Calculated properties

the gas-phase dissociation Co(SiCl3)(CO) → Co(CO) + SiCl3 was studied in CCSD(T)//ωB97X-D3(BJ) (remark: not checked against measurements), where its ΔE<sub>diss</sub>(0 K) equals 3.00 eV.

Within HSE06 on r2SCAN geometries, an O atom (bonded to 4 In; 2.99 Å from the defect) at an O vacancy holding two H (charge +2; as one H on metal and a hydroxyl; the missing O was bonded to 3 In and 1 Zn; nearest metals In at 2.1 Å, In at 2.1 Å, In at 2.6 Å, Zn at 2.9 Å and In at 3.2 Å) in amorphous In-Zn oxide (In:Zn = 2:1) (remark: such values missed their lab check; a learned potential made the glass) is found to have a ¹⁷O quadrupole coupling constant (C_Q) of 1.83 MHz.

Within r2SCAN on HSE06 geometries, Sr on Hf's site next to Ta on Hf's site in HfO2 (space group Pca21) (charge -2, spin 1/2, about C1 symmetry, nucleus: Hf with 7 O at 2.04 to 2.24 Å, 3.44 Å from the atom with the most spin) (remark: hardly checked against measurements for such a metal; the electron may be partly the host's own; the isotropic part lacks core polarization) is found to have an isotropic hyperfine coupling constant of ¹⁷⁷Hf of 15.7 MHz and a ¹⁷⁷Hf anisotropic hyperfine parameter b (A∥ = a + 2b) of -0.35 MHz.

Within r2SCAN meta-GGA, an interstitial Au atom in fluorinated silicate glass (SiOF) containing 7% F (charge state +3, averaged over the lowest-energy site in each cell) (remark: this method missed its lab check; the glass is a bond-switching model; charge or spin leaves the guest in some cells; an electronic state is unsure) is found to have a distance from Au to its nearest neighbor of 2.04 Å.

Within r2SCAN ΔSCF on r2SCAN+rVV10 geometries, a surface W atom (bonded to 10 W, and to F of the adsorbate; level with the adsorbate-free surface's top heavy atom; one of 5 alike) beside reacted SF4 (split into S (on W) and 4 × F (on W)) on clean W(110) surface (adsorbed at a surface density of 0.88 × 10¹⁴ per cm²) (remark: its lab check passed, but had no case like this; other products may be lower) is found to have a W 4f7/2 binding energy (referenced to the Fermi level, calibrated to one measured line) of 31.34 eV, an E<sub>B</sub>(W 4f7/2) − E<sub>B</sub>(substrate W 4f7/2) of -0.05 eV, an initial-state term of ΔE<sub>B</sub>(W 4f7/2) relative to the substrate line of 0.09 eV and a final-state relaxation term in BE(W 4f7/2) − BE(substrate W 4f7/2) of -0.14 eV.

Within r2SCAN molecular dynamics, a recoil event initiated on the selenium sublattice of WSe<sub>2</sub> (2H polytype, 3-fold W-coordinated, 150-atom supercell at 0 K, r2SCAN+rVV10 lattice constants, recoil along [-0.18 -0.82 1 0.12], 50° from the nearest bond direction, impact parameter 0.8 Å to the W atom 4.1 Å ahead, single trajectory at a 51.4 eV recoil) is found to have a potential energy increase ΔU with respect to the ideal lattice after 61.3 fs of 20.40 eV, a potential energy increase ΔU with respect to the ideal lattice after 91.77 fs of 30.03 eV, a potential energy increase ΔU with respect to the ideal lattice after 139.07 fs of 36.96 eV, a potential energy increase ΔU with respect to the ideal lattice after 205.62 fs of 34.75 eV, a potential energy increase ΔU with respect to the ideal lattice after 311.57 fs of 33.93 eV and a potential energy increase ΔU with respect to the ideal lattice after 463.52 fs of 28.41 eV.

Within RPBE, Mo_Co at the Si-terminated CoSi<sub>2</sub>(111)/N-terminated WC-type TaN(0001) coincidence interface (1 solute per 0.86 nm², 7:12 surface unit cell match, twist angle 10.9°, TaN strain -2.2% and -2.2%) (remark: the same calculation in r2SCAN missed its lab check; an idealized interface, with no sites tried inside the TaN; a lower structure may exist; the clean interface may be only metastable; the conductor would break within itself first; the fracture surfaces are metastable) is found to have a change in Griffith work of interfacial separation per solute atom (Rice-Wang, negative if embrittling), solute on the TaN fracture surface of 0.52 eV.

Within ωB97M-V//ωB97X-D3(BJ), the gas-phase ligand-exchange reaction NbH<sub>2</sub>Cl<sub>3</sub> + SiH<sub>4</sub> → NbH<sub>3</sub>Cl<sub>2</sub> + SiH<sub>3</sub>Cl (remark: not checked against measurements; a lower saddle may exist) is found to have a singlet TS enthalpy relative to isolated reactants (T = 298 K) of 73.4 kJ mol⁻¹.

Within PBE0-D3(BJ)//ωB97X-D3(BJ), the gas-phase dissociative electron attachment e⁻ + ScCl2(OSiMe3) → ScCl(OSiMe3)⁻ + Cl (remark: not checked against measurements) is found to have an E<sub>th</sub> (thermochemical, 0 K) of 4.22 eV.

Within r2SCAN ΔSCF on HSE06 geometries, an Al atom (bonded to 4 O at 1.70 to 1.79 Å; 2.1 Å from the defect's centre; 0.2 Å into the amorphous InGaZnO4 from the interface) at an O vacancy (charge +2; 0.2 Å into the amorphous InGaZnO4 from the interface) in a stack of a-Al<sub>2</sub>O<sub>3</sub>/a-InGaZnO<sub>4</sub> stack (remark: atoms' shifts narrowly missed their lab check; one small model of the interface; includes a wider rearrangement of the stack; the frozen core made Al's shifts 12% off in test molecules) is found to have a change in the same atom's Al 2p binding energy on introducing the defect of 0.01 eV.

Interstitial Au in ferroelectric LiTaO3 (space group R3c) (in the growth that favours it most, with chemical potentials relative to the elements of 0 eV for Au) was studied in r2SCAN with HSE06 band edges (remark: a lower state may be missing; an unsure finite-size correction; the guest may have taken a host atom's site; not checked against measurements), where its defect formation energy at the valence band maximum (q = +5) equals -7.08 eV and its defect formation energy at the valence band maximum (q = +4) equals -5.35 eV.

An ordered monolayer of the thiol C6HF5S (R-SH → RS* + H*, R = pentafluorophenyl, H* on a surface anion) on bare (101) surface of anatase TiO<sub>2</sub> (3.45 × 10¹⁴ molecules/cm², 2 per cell) was studied in rev-vdW-DF2 (remark: this kind of calculation missed its lab check; such tilts were far too large), where its average tail tilt angle from the surface normal equals 46.5 deg.

Within r2SCAN meta-GGA, niobium impurity atoms dissolved in Ta<sub>4</sub>N<sub>5</sub> (space group #87) (Δμ<sub>i</sub> ≤ 0 and vacancy E<sub>f</sub> ≥ 0 as the only bounds on the rich limits, no limits from other compounds) (remark: not checked against measurements) is found to have an activation energy for interstitial diffusion at equilibrium under Ta-rich conditions, referenced to the most stable site of 5.67 eV and an activation energy for interstitial diffusion at equilibrium under N-rich conditions, referenced to the most stable site of 7.62 eV.

Within r2SCAN+rVV10, a bilayer of GaSe-type Ga2SeTe (Se-Ga-Ga-Te from the bottom) on SnSe2 with its upper layer shifted 1/6 of the cell's long diagonal from AbC CaaC stacking (sites lettered bottom to top, anions in capitals, strained to a common lattice, AbC AbbA at 1/3) (remark: not checked against measurements) is found to have an energy relative to AbC AbbA stacking of 53.67 meV per unit cell, an interlayer separation measured between the facing planes of atoms of 3.607 Å and a potential step (top vacuum minus bottom vacuum) of 400.2 mV.

Within rev-vdW-DF2, the surface reaction N<sub>2</sub>H<sub>4</sub>(ads) + Cl(ads) → NH<sub>2</sub>NH(ads) + HCl(ads) on Ir(111) bearing 7.8 preadsorbed Cl per nm² (surface cell area 1.03 nm²) (remark: this method missed its lab check on clean surfaces' barriers; the barrier may be too high, as the path starts above the reactants' lowest state; the layer rearranges into a higher form than its reference, and a lower one may exist; the search may have missed a lower arrangement of the layer) is found to have a reverse E<sub>a</sub> relative to isolated adsorbed products of 0.30 eV.

Within r2SCAN meta-GGA, an isolated [100] nanowire with a diameter of 0.59 nm, made of AlNb<sub>3</sub> (space group #223) (8 atoms per unit cell, composition Al<sub>2</sub>Nb<sub>6</sub>) (remark: magnetic here, unlike the bulk, perhaps spuriously; functionals differ widely on its moments; another spin state competes) is found to have a density of states at the Fermi level of 0.984 states/(eV atom).